Calculated properties

rev-vdW-DF2 gives Zr substituting for Ta (site 1 of 2) in TaWMoP3 (space group P-6m2) (1 in 6) an electronic DOS in a window of about ±0.4 eV centered on the Fermi energy of 0.425 states/eV per atom. TPSS gives Pt4Bi3SbAs4 (space group R3) an electronic DOS in a window of about ±0.4 eV centered on the Fermi energy of 0.232 states/eV per atom. HSE06 gives Cu_{Zn} in rhombohedral Rh2ZnSn4 (space group R-3m) (1-in-4 replacement) an electronic DOS in a window of about ±0.4 eV centered on the Fermi energy of 0.331 states/eV per atom. r2SCAN+SOC predicts that Ta_{Hf} in hexagonal HfZrN2 (space group P-6m2) (with 12.5% tantalum) has an electronic DOS in a window of about ±0.4 eV centered on the Fermi energy of 0.255 states/eV per atom. HISS gives Mg_{Ru} in hexagonal ruthenium monoboride (space group P-6m2) (1-in-18 replacement) an electronic DOS in a window of about ±0.4 eV centered on the Fermi energy of 0.165 states/eV per atom. PBEsol gives Li_{Zn} in rhombohedral ScZr2Rh4Zn (space group R-3m) (1-in-4 replacement) an electronic DOS in a window of about ±0.4 eV centered on the Fermi energy of 0.552 states/eV per atom. HSE06 gives a neutral Mg vacancy in SrMg2Ir4Si4 (space group I-42m) (33-atom cell) an electronic DOS in a window of about ±0.4 eV centered on the Fermi energy of 0.317 states/eV per atom. r2SCAN predicts that orthorhombic V6Ni3Pt (space group Amm2) has an electronic DOS in a window of about ±0.4 eV centered on the Fermi energy of 0.903 states/eV per atom. LDA gives a neutral Te vacancy (2-fold site) in TaPtTe5 (space group P21/m) (28-atom cell) an electronic DOS in a window of about ±0.4 eV centered on the Fermi energy of 0.363 states/eV per atom. HSEsol gives W2Ru2Cu3Ni (space group Fmmm) an electronic DOS in a window of about ±0.4 eV centered on the Fermi energy of 0.499 states/eV per atom. PBEsol gives Al substituting for Ga (site 1 of 2) in AgGa2Se4 (space group I-4) (1 in 10) an electronic DOS in a window of about ±0.4 eV centered on the Fermi energy of 0.633 states/eV per atom. r2SCAN gives neutral Fe_{Pd} (next to 4 Co, 4 Fe and 4 Pd) in tetragonal Fe2Co3Pd3 (space group P-4m2) (periodic cell with 32 atoms) an electronic DOS in a window of about ±0.4 eV centered on the Fermi energy of 0.653 states/eV per atom, a spin polarization ratio near the Fermi energy of -61.22 %, a total spin moment m_s of the cell of 53.41 Bohr magnetons and a maximum local spin moment of 3.293 Bohr magnetons. r2SCAN+D3(BJ) predicts that P_{S} (site 3 of 4) in orthorhombic TaNb2ReS8 (space group Imm2) (1-in-16 replacement) has an electronic DOS in a window of about ±0.4 eV centered on the Fermi energy of 0.372 states/eV per atom. r2SCAN gives a neutral Mg-on-Ag antisite (5-fold site) in Ba2MgAg3Sn4 (space group P-4m2) (30-atom cell) an electronic DOS in a window of about ±0.4 eV centered on the Fermi energy of 0.402 states/eV per atom. r2SCAN+rVV10 predicts that Ni substituting for Ag in Ti3AgCu4 (space group Pmm2) (1 in 4) has an electronic DOS in a window of about ±0.4 eV centered on the Fermi energy of 0.756 states/eV per atom. r2SCAN predicts that tetragonal Sc5As4Se (space group I4/m) has an electronic DOS in a window of about ±0.4 eV centered on the Fermi energy of 0.252 states/eV per atom. optB88-vdW gives TiNb2As (space group P1) an electronic DOS in a window of about ±0.4 eV centered on the Fermi energy of 0.843 states/eV per atom. optB88-vdW predicts that neutral V_{Zn} (site 1 of 2) in tetragonal HfTiIr2Co2Zn2 (space group P-4m2) (periodic cell with 32 atoms) (remark: doubtful: the average over energy may be far from the value at the Fermi level itself, and can even change the other way) has an electronic DOS in a window of about ±0.4 eV centered on the Fermi energy of 0.455 states/eV per atom. HSE06 gives tetragonal V4Al5 (space group I4/mmm) an electronic DOS in a window of about ±0.4 eV centered on the Fermi energy of 0.450 states/eV per atom, an elastic constant C11 of 266.7 GPa, an elastic constant C12 of 55.99 GPa, an elastic constant C13 of 118.5 GPa, an elastic constant C33 of 216.4 GPa and an elastic constant C44 of -61.46 GPa. HSE06 gives Al_{As} in orthorhombic Cu3AsTe4 (space group Pmn2_1) (1-in-4 replacement) an electronic DOS in a window of about ±0.4 eV centered on the Fermi energy of 0.253 states/eV per atom. HISS predicts that cubic GdPd4In (space group F-43m) has an electronic DOS in a window of about ±0.4 eV centered on the Fermi energy of 0.350 states/eV per atom, a spin polarization ratio near the Fermi energy of 10.04 % and a maximum local spin moment of 7.111 Bohr magnetons. SCAN+rVV10 gives cubic PdCu7 (space group Fm-3m) an electronic DOS in a window of about ±0.4 eV centered on the Fermi energy of 0.261 states/eV per atom. HSE12s gives NbGeAs (space group P4/nmm) an electronic DOS in a window of about ±0.4 eV centered on the Fermi energy of 0.214 states/eV per atom. SG4 gives orthorhombic LaPtAuGa2 (space group Cmme) an electronic DOS in a window of about ±0.4 eV centered on the Fermi energy of 0.589 states/eV per atom.